DFT results

According to HSE12s, AuCuMgSc (space group No. 216) has a density of states within about 0.2 eV of the Fermi level of 0.503 states/eV per atom and a mean Fermi velocity of 6.771 10⁵ m/s. At the HISS level, AlSeZr (space group No. 129) (in the unit cell of ZrGaSe) shows a density of states within about 0.2 eV of the Fermi level of 0.284 states/eV per atom. At the SCAN level, Al5NbTi2 (space group No. 47) shows a density of states within about 0.2 eV of the Fermi level of 0.388 states/eV per atom. According to PBEsol, Sc2SnSe (space group R-3m) (on the lattice of Sc2GeSe) has a density of states within about 0.2 eV of the Fermi level of 0.451 states/eV per atom and a mean Fermi velocity of 3.729 10⁵ m/s. According to r²SCAN+SOC, SrMgLa2 (space group Pmm2) (on the lattice of CaMgLa2) has a density of states within about 0.2 eV of the Fermi level of 1.049 states/eV per atom and a mean Fermi velocity of 2.893 10⁵ m/s. According to TPSS, CaNPtSi (space group No. 129) has a density of states within about 0.2 eV of the Fermi level of 0.191 states/eV per atom. According to r2SCAN, TiTaMnNi (space group F-43m) (on the lattice of TiTaMnIr) has a density of states within about 0.2 eV of the Fermi level of 0.817 states/eV per atom, a mean Fermi velocity of 2.394 10⁵ m/s, a spin polarisation near the Fermi level of -23.95 % and a largest spin moment on one atom of 0.766 μB. According to r²SCAN+D3(BJ), Ti3VSi4 (space group Pmmm) has a density of states within about 0.2 eV of the Fermi level of 0.579 states/eV per atom. At the HISS level, RuSiV (space group No. 107) (in the unit cell of MoRuSi) shows a density of states within about 0.2 eV of the Fermi level of 0.545 states/eV per atom and a mean Fermi velocity of 4.118 10⁵ m/s. When unstrained Pt3V (phase not stated) is measured, the ordered moment is 1 μB (for V, 1.7 K, atomically ordered). According to SOGGA11, D022 Pt3V (uniaxial [110] strain of -0.75%) has a density of states within about 0.2 eV of the Fermi level of 1.006 states/eV per atom, a mean Fermi velocity of 2.893 10⁵ m/s, a largest spin moment on one atom of 0.001 μB, an energy relative to the unstrained cell of 0.974 meV/atom and a uniaxial stress, positive in tension of -2.632 GPa. According to LDA, AlTa2Zn (space group No. 139) (in the unit cell of Ta2AuAl) has a density of states within about 0.2 eV of the Fermi level of 0.445 states/eV per atom. At the PBEsol level, Al3Ge2PdY3 (space group No. 189) shows a density of states within about 0.2 eV of the Fermi level of 0.440 states/eV per atom, a shear modulus (Hill average) of 61.19 GPa, a Young's modulus (Hill average) of 151.5 GPa, an elastic constant C11 of 151.7 GPa, an elastic constant C12 of 65.74 GPa and an elastic constant C13 of 63.07 GPa. At the PBEsol level, VZn3 (space group No. 63) shows a density of states within about 0.2 eV of the Fermi level of 0.590 states/eV per atom, a spin polarisation near the Fermi level of -18.12 %, a largest spin moment on one atom of 0.615 μB and an energy relative to the Pm-3m structure of 110.0 meV/atom. At the SCAN level, MoSi6TaZr (space group No. 3) shows a density of states within about 0.2 eV of the Fermi level of 0.277 states/eV per atom. At the HSE12 level, BaCa2LiSr (space group No. 123) shows a density of states within about 0.2 eV of the Fermi level of 1.052 states/eV per atom. According to HISS, CuIrMo6 (space group No. 200) has a density of states within about 0.2 eV of the Fermi level of 0.916 states/eV per atom.